Computed values

homogeneous gas reaction AlF₃ + SiHCl → Al(SiHClF)F₂ (bond insertion)
functional: PW6B95-D3(BJ)//ωB97X-D3(BJ)
reaction enthalpy at 298 K: -150.3 kJ/mol

gas-phase proton-transfer reaction Rh(CH₃O)₂F₄ + CH₃OH → Rh(CH₃O)₃F₃ + HF
functional: r²SCAN-D4//ωB97X-D3(BJ)
remark: the same calculation in ωB97M-V missed its lab check on transition metals' reaction enthalpies
reaction enthalpy at 298 K: -36.8 kJ/mol

gas-phase reaction SiH[N(CH₃)₂]3 + SiH₂Cl₂ → SiCl[N(CH₃)₂]3 + SiH₃Cl
functional: PW6B95-D3(BJ)//ωB97X-D3(BJ)
remark: not checked against measurements
reaction enthalpy at 298 K: -25.6 kJ/mol

the gas-phase abstraction PtF6 + SiCl3 → PtF5 + SiCl3F
functional: PW6B95-D3(BJ)//ωB97X-D3(BJ)
remark: the same calculation in ωB97M-V missed its lab check on transition metals' reaction enthalpies; strong spin-orbit coupling is left out
reaction enthalpy at 298 K: -440.4 kJ/mol

gas-phase silylation reaction Ti(CH₃)Cl₃ + SiH₂Cl₂ → Ti(SiHCl₂)Cl₃ + CH₄
functional: CCSD(T)//ωB97X-D3(BJ)
remark: not checked against measurements
reaction enthalpy at 298 K: 1.2 kJ/mol

the gas-phase protolysis SiCl2(CH3)(N(CH3)2) + HCl → SiCl3N(CH3)2 + CH4
functional: CCSD(T)//ωB97X-D3(BJ)
reaction enthalpy at 298 K: -81.1 kJ/mol

the gas-phase oxygen transfer Ir(CH2CHCH2)(CO)2 + N2O → IrO(CH2CHCH2)(CO)2 + N2
functional: r²SCAN-D4//ωB97X-D3(BJ)
remark: the same calculation in ωB97M-V missed its lab check on transition metals' reaction enthalpies
reaction enthalpy at 298 K: -49.6 kJ/mol

gas-phase ligand exchange Ti(N(CH3)2)3Cp + AlCl3 → Ti(N(CH3)2)2CpCl + Al(N(CH3)2)Cl2
functional: r²SCAN-D4//ωB97X-D3(BJ)
remark: not checked against measurements
reaction enthalpy at 298 K: -54.3 kJ/mol

gas-phase protolysis TaH(NH2)2Cp2 + NH3 → Ta(NH2)3Cp2 + H2
functional: ωB97M-V//ωB97X-D3(BJ)
remark: this method missed its lab check on transition metals' reaction enthalpies
reaction enthalpy at 298 K: -4.7 kJ/mol
Gibbs energy of reaction at 100 °C and 1 bar: 1.5 kJ/mol
Gibbs energy of reaction at 200 °C and 1 bar: 2.5 kJ/mol
Gibbs energy of reaction at 300 °C and 1 bar: 3.1 kJ/mol
Gibbs energy of reaction at 400 °C and 1 bar: 3.2 kJ/mol

the gas-phase ligand exchange TaI5 + Al(N(CH3)2)3 → Ta(N(CH3)2)I4 + Al(N(CH3)2)2I
functional: r²SCAN-D4//ωB97X-D3(BJ)
remark: not checked against measurements
reaction enthalpy at 298 K: -79.4 kJ/mol

gas-phase proton-transfer reaction ZrCl₄ + CH₃CH₂OH → Zr(CH₃CH₂O)Cl₃ + HCl
functional: PBE0-D3(BJ)//ωB97X-D3(BJ)
remark: the same calculation in ωB97M-V missed its lab check on transition metals' reaction enthalpies
reaction enthalpy at 298 K: -6.1 kJ/mol

the gas-phase silylation CuI + Si2Cl6 → Cu(SiCl3) + SiCl3I
functional: PBE0-D3(BJ)//ωB97X-D3(BJ)
remark: not checked against measurements
reaction enthalpy at 298 K: 24.3 kJ/mol